First-principles data

Crystal & Space group & System & Theory & Remark & Result \\
\hline
Pd9Sn2Bi intermetallic & P4/mmm & Cd incorporated on the Sn sublattice (Cd_Sn), doped with 25% cadmium & HSE06 hybrid DFT & doubtful: the average over energy may be far from the value at the Fermi level itself, and can even change the other way & DOS within ~0.4 eV of E_F 0.213 states/eV per atom \\
YFeGe & I4/mmm & (100) surface, 8.0 Å film & DFT (PBEsol) & - & nearest-neighbor distance averaged over all atoms 2.490 Å; distance between the top and bottom atomic planes of the slab 6.282 Å; shortest nearest-neighbor distance 2.312 Å \\
Hf4Se (hafnium selenide) & - & (100) film, slab thickness of about 8 Å & r2SCAN meta-GGA & - & DOS within ~0.2 eV of E_F 1.130 states/eV per atom \\
La6GaSb2 (lanthanum gallium antimonide) & P-62m & (10-10)-oriented surface, thickness t = 14.7 Å & r2SCAN meta-GGA & - & work function 2.87 eV \\
Hg2ZnS3 (mercury zinc sulfide) & Cmc21 & (100)-oriented surface, thickness t = 6.0 Å & Stillinger-Weber (force field) & - & surface formation energy 0.69 J m⁻² \\
C6Ge2SiSn3 & P1 & - & HSE06 hybrid DFT & doubtful: it includes the strain energy of another functional's geometry & mixing energy relative to GeSi2C3 and GeSn2C3 in the Cm structure 93.25 meV per atom \\
Mo2Pd3 intermetallic & I4/mmm & - & MEAM (force field) & doubtful: it relaxed to a cell whose proportions differ from the given one's by over 8% & mean atomic volume 15.0 A^3/atom \\
TiPtAuCu intermetallic & I-4m2 & (100)-oriented surface, thickness t = 7.8 Å & MGGAC & - & DOS within ~0.2 eV of E_F 0.841 states/eV per atom \\
Ti4Mo3 intermetallic & C2/m & (001)-oriented surface, thickness t = 10.4 Å & HSEsol & - & DOS within ~0.2 eV of E_F 0.776 states/eV per atom \\
NbV2Ga2 intermetallic & P4/mbm & - & DFT (PBEsol) & - & DOS within ~0.4 eV of E_F 0.602 states/eV per atom \\
ordered InAs0.25Sb0.75 & Pm & neutral Sb vacancy (V_Sb) (site 1 of 3), 32-atom cell, chemical potentials of the pure elements & HSE06 hybrid DFT & doubtful: it includes the strain energy of another functional's geometry & E_form 2.76 eV \\
ordered In0.25Ga0.25Al0.5P & Amm2 & Ti incorporated on the In sublattice (Ti_In), substituted fraction x = 1/4 & DFT (PBEsol) & - & substitutional energy 0.07 eV \\